Computed values

P21/c monoclinic phase of HfO2 with Ca dopants at 3.12% of cation sites and charge-neutralizing O vacancies at 1.56% of sites, lattice-matched to the polar phase's (001) plane under +1% biaxial strain, own minimum-energy orientation, cation disorder from a single Hf31CaO63 SQS by DFT (r2SCAN) (remark: not checked against measurements) -> shortest edge of the pseudocubic cell 5.084 Å, middle edge of the pseudocubic cell 5.252 Å, longest edge of the pseudocubic cell 5.303 Å
substrate-free HfO2 film 6 cation layers thick, cut parallel to the (101) plane of the tetragonal P42/nmc crystal, indexed on a 3.6 × 3.6 × 5.2 Å cell, bare, doped with 1 Nb for Hf and 1 N for O per 45 Å² cell, dopants in the middle layers by r2SCAN+rVV10 (remark: not checked against measurements; the doped film is only metastable) -> mean effective coordination number of Nb 4.3, mean bond length of Nb 1.952 Å, mean Bader charge of Nb 2.70 e, mean number of cations bound to N 4, mean bond length of N 2.170 Å, mean Bader charge of N -1.53 e
aqueous cleavage of the B-O bond of B(OH)2-OSi(OH)3 (a cluster model of borosilicate glass) by HF with H3PO4, reactants plus 3 explicit H2O, preformed etchant complex conc. 1 M, associative mechanism by ωB97M-V/SMD//B3LYP-D4 (remark: this method missed its lab check) -> electronic energy of the reactant complex relative to the separated reactants -44.3 kJ/mol, electronic energy of the first transition state relative to the separated reactants (B-F forms) -28.0 kJ/mol, electronic energy of the first intermediate relative to the separated reactants (adduct) -50.7 kJ/mol, electronic energy of the second transition state relative to the separated reactants (H transfer) -36.5 kJ/mol, electronic energy of the second intermediate relative to the separated reactants (adduct) -42.8 kJ/mol, electronic energy of the third transition state relative to the separated reactants (B-O breaks) -30.5 kJ/mol
wurtzite CdSe [P6_3mc, hexagonal], point defect Ni_i by r2SCAN+rVV10 with HSE06 band edges (remark: a lower state may be missing; a charge may not be stable; unreliable, as a larger cell changes the relaxation energy greatly) -> relaxation energy (electron capture at charge +2) 0.27 eV
In-site Al in free-standing InSe single layer by hybrid DFT (HSE06) (remark: such sites, shapes and spins missed their lab check) -> net spin moment (charge +2) 0.0 μB, distance from the Al atom to its nearest neighbour, Se (charge +2) 2.32 Å, Bader charge of the Al atom (charge +2) 2.14 e, net spin moment (charge +1) 1 μB, distance from the Al atom to its nearest neighbour, Se (charge +1) 2.39 Å, Bader charge of the Al atom (charge +1) 1.88 e
a-SiO2 (4.1 OH/nm²), reaction O-H* + Hf(OiPr)4 → O-Hf(OiPr)3* + iPrOH (Hf(OiPr)4 = tetraisopropoxohafnium) at a full inhibitor layer of acetic acid (bound by AcOH + OH* → C2H3O2* + H2O; 3.4 per nm²), 1.45 nm² surface unit cell by r2SCAN+rVV10 (remark: not checked against measurements; one patch of a glass that a learned potential made; the slab has a lower form) -> reaction energy (from the separated reactants to the adsorbed products) -1.17 eV
C [Fd-3m], F on C's site, charge 0, spin 3/2, about C3v symmetry, nucleus: C with 4 C at 1.53 to 1.55 Å, 2.31 Å from the atom with the most spin, mean of 3 alike by r2SCAN on HSE06 geometries (remark: a state with opposed spins is lower; not HSE06's ground state; in a test radical the isotropic part was over 25% off the all-electron value) -> isotropic ¹³C hyperfine coupling a 18.4 MHz, axial ¹³C hyperfine coupling b (A∥ = a + 2b) 1.93 MHz
gas-phase dissociative electron attachment e⁻ + Ag(CNMe) → Ag⁻ + CNMe, CNMe: methyl isocyanide by r2SCAN-D4//ωB97X-D3(BJ) (remark: not checked against measurements) -> thermochemical threshold energy at 0 K -0.76 eV
polar o-phase (Pca21) ZrO2 (101) film with 8 layers of metal ions and vacuum on both sides, polar c axis, coverage of 5 H2O per 37 Å² on each face by r2SCAN+rVV10 (remark: not checked against measurements; it may have no barrier to the lower form; only metastable) -> spacing between cation layers 7 and 8 (counted from the polarization's positive face) 1.839 Å
bare (0001) surface of α-Al2O3, surface O atom (bonded to 2 Al, and to Si of the adsorbate; 0.3 Å above the adsorbate-free surface's top heavy atom) beside intact adsorbed SiF4, areal coverage of 0.73 per square nanometer by r2SCAN+rVV10 (remark: partly dissociated, with a bond stretched by over 18%; a bond of the surface opens) -> shortest bond length O-Al 1.86 Å, longest bond length O-Al 2.00 Å, bond length O-Si (to the adsorbate) 1.66 Å
the Σ3 (55-7)/(-1-13)[1-10] asymmetric tilt grain boundary in fcc Al by DFT (r2SCAN) (remark: not checked against measurements; a lower structure may exist) -> work of separation to the crystal's plain, relaxed faces 1.57 J/m²
W on In's site with added H near the interface of amorphous HfO2 on amorphous In3GaZn2O8, 1.3 Å into the amorphous In3GaZn2O8 from interface 1 by hybrid DFT (HSE06) (remark: one site in one model; shallow levels aren't counted; includes a wider rearrangement of the stack; its depth differs with its charge) -> stable charge across the gap of amorphous In3GaZn2O8 4 e
aqueous conversion of [In(C10H8N2)(H2O)4]³⁺ (octahedral, singlet, ligand bound by 2 ring N) to [In(C10H8N2)(H2O)5]³⁺ (capped trigonal prismatic, singlet, ligand bound by 2 ring N), balanced by liquid water; ligand, in any protonation state: 2,2′-bipyridine by r2SCAN-D4/SMD//B3LYP-D4 with no outer waters (remark: not checked against measurements) -> standard Gibbs energy change at 25 °C 11.4 kJ/mol
TiF4 adsorbate on the silicon-terminated (111) face of TiSi2 in the C54 structure by r2SCAN+rVV10//rev-vdW-DF2 (remark: the same calculation in rev-vdW-DF2 missed its lab check on binding energies) -> harmonic free energy of adsorption at 10 Pa (200 °C) 0.80 eV, harmonic free energy of adsorption at 10 Pa (300 °C) 1.02 eV, harmonic free energy of adsorption at 10 Pa (400 °C) 1.22 eV
HfZrO4 [Pc], F on O's site next to a vacancy of Zr, polar orthorhombic phase, Hf and Zr in alternate (001) planes, charge -1, on the O site with 2 Hf at 2.04 to 2.13 Å and 1 Zr at 2.17 Å, atom: O with 1 O at 1.49 Å and 1 Hf at 2.12 Å, 1.7 Å from the defect by r2SCAN ΔSCF (remark: such values missed their lab check) -> core-level O 1s binding-energy shift (relative to the same site in the perfect crystal) 1.32 eV, core-level O 1s binding-energy shift (relative to the mean over O's sites in the perfect crystal) 1.10 eV, initial-state part of the O 1s shift (relative to the same site in the perfect crystal) 1.08 eV, final-state (screening) part of the O 1s shift (relative to the same site in the perfect crystal) 0.24 eV
otherwise clean silicon (001)-(2×1) surface whose top atomic layer is germanium, reaction SnH2* → Sn* + H2(g) (elimination from an adsorbed fragment; the group's H leaves with one of its own H atoms) bridging the two atoms of one dimer (Ge and Ge), surface cell area 2.36 nm² by rev-vdW-DF2//r2SCAN+rVV10 (remark: not checked against measurements; the surface rearranged as it relaxed) -> reaction energy (to the separated products) -0.35 eV, reaction energy (to the adsorbed products, before desorption) -0.42 eV, desorption energy of the gaseous product 0.08 eV
gas-phase dissociation RuCpEt(CO)2⁺ → RuCp(CO)2⁺ + C2H5 by ωB97M-V//ωB97X-D3(BJ) (remark: not checked against measurements) -> dissociation energy at 0 K 1.38 eV
hexagonal AlTa2C [P6_3/mmc, hexagonal], point defect Cu_Al by optB86b-vdW on r2SCAN geometries (remark: not checked against measurements) -> solution energy (against bulk Cu and bulk Al) 0.90 eV
Rh(CH2CHCH2)(CO)/Rh(211) by rev-vdW-DF2 -> net Bader charge on the adsorbate -0.28 e, work function change on adsorption (one adsorbate per 1.07 nm²) -0.33 eV, highest harmonic wavenumber of the adsorbate 3067 cm-1
rutile-phase TiO2 doped substitutionally with 2 In in place of Ti and interstitially with 2 Li per 8 formula units, lowest-energy config. found, stress = 0, SG C2, ideal rutile axes, a ≤ b by DFT (LDA) (remark: the same calculation in r2SCAN+rVV10 missed its lab check; the cell is polar, so this may be a frozen ferroelectric's response; undoped rutile TiO2 comes out much too soft) -> soft-mode frequency along a 198 cm-1, soft-mode frequency along b 198 cm-1, soft-mode frequency along c 69 cm-1, soft-mode share of the ionic permittivity along a 0.13, soft-mode share of the ionic permittivity along b 0.26, soft-mode share of the ionic permittivity along c 0.13
a-HfO2 (6.7 OH/nm²), HfI4 adsorbed on a full inhibitor layer of butanethiol (bound by BuSH + OH* → C4H9S* + H2O; 3.3 per nm²), less one molecule per cell,, 1.19 nm² surface unit cell by rev-vdW-DF2//r2SCAN+rVV10 (remark: not checked against measurements; one patch of a glass that a learned potential made) -> molecular adsorption energy (negative if bound) -1.32 eV
amorphous In-Ga-O with In:Ga = 1:5, O atom (of a hydroxyl; neighbours Ga at 1.85 Å (which has 4 O), Ga at 1.97 Å (5 O); H at 1.019 Å; 1.02 Å from the defect) at interstitial H (charge -1; as a hydroxyl; nearest metals Ga at 2.5 Å, Ga at 2.5 Å, Ga at 2.7 Å, Ga at 3.0 Å and Ga at 3.1 Å) by HSE06 ΔSCF on r2SCAN geometries (remark: a learned potential made the glass; metals trap two of the electrons, and in HSE06 such forms are almost never as stable as charge +1; includes a lasting rearrangement of the glass; without the cell's charged background, about 0.2 eV higher per unit of positive charge) -> core-level O 1s binding-energy shift (relative to its element's mean in the defect-free film) 0.63 eV
an N dangling bond (backed by two Ga and one Al) near the interface of Si3N4 on the polar faces of Al0.25Ga0.75N, 1.0 Å into the Al0.25Ga0.75N from interface 2, the N face, (000-1), of Al0.25Ga0.75N against Si3N4, total charge 0, reaction: N• + H2 → N-H + H by r2SCAN+rVV10 (remark: one path at one site in one model; the bonds that change differ from those named; the released atom ends up bonded, not free; an end point may not be fully relaxed; the path dips below its start; the path dips below its end; not checked against measurements) -> reaction energy (final less initial state) -0.26 eV
AlN in the wurtzite structure, stress-free, single domain by DFT (PBEsol) -> piezoelectric constant d33 6.0 pm/V, piezoelectric constant d31 -2.5 pm/V, piezoelectric constant d15 -3.1 pm/V, piezoelectric constant d33,f of a clamped film (along c) 4.48 pm/V